Calculated properties

According to r²SCAN+rVV10, Ho$_5$CoBi$_2$ in Pnma, #62 has an average volume per atom of 26.3 Å3/atom.
According to DFT-r2SCAN, PdGa$_{24}$B$_7$N$_{32}$ in P1, #1 has an average volume per atom of 10.3 Å3/atom.
According to r²SCANh, AgCu$_7$Ge$_8$O$_8$N$_8$ in Cm, #8 has a heat of formation of -0.64 eV per atom.
At the DFT-r2SCAN level, Y$_3$Sc$_2$Ge$_3$ in P6$_3$/mcm, #193 (remark: the magnetic order is undecided) shows a maximum on-site magnetic moment of 0.15 μ_B, a magnetisation μ$_{0M}$ of 0.04 T, an absolute value of the spin polarization at E$_F$ of 19 % and an energy of the lowest non-ferromagnetic order relative to the ferromagnetic state of 3 meV per magnetic atom.
At the DFT-r2SCAN level, the (001) surface of Hf$_4$O in Cmce, #64 (remark: on (001), next to Hf) shows a DFT-r2SCAN reaction barrier for N$_2$ dissociation from the adsorbed molecular precursor of 0.71 eV and a dissociative chemisorption energy of N$_2$ with fragments on neighbouring sites at the r²SCAN level of -5.91 eV.
At the DFT-HSE06 level, LiBiGe$_3$Te$_5$ in R3m, #160 shows a calculated minimum direct band gap of 1.31 eV.
At the r²SCAN+rVV10 level, YTe$_2$ in P4/nmm, #129 shows a modulus of rigidity (G) of 28 GPa and an elastic modulus of 73 GPa.
At the DFT-r2SCAN level, the (010) surface of La$_2$AlTe in Cmcm, #63 shows a surface formation energy of 0.34 J/m^2.